α-cristobalite SiO2(101) with 4.9 single silanols per nm², reaction O-AlMe2* + MeOH → O-AlMe(OMe)* + CH4 (co-reactant's ligand exchange; following O-H* + AlMe3 → O-AlMe2* + CH4; the grafted Al is bonded to one O and one OH of the surface), 1.63 nm² cell / HSE06-D3(BJ)//r²SCAN+rVV10 with a ωB97M-V cluster correction (remark: not checked against measurements) / E$_{ads}$ before reaction (negative = bound): -0.93 eV / reaction energy after byproduct desorption, relative to the separated reactants: -1.01 eV / energy of the adsorbed products relative to the separated reactants, prior to desorption: -1.30 eV / desorption energy of the gas-phase product: 0.30 eV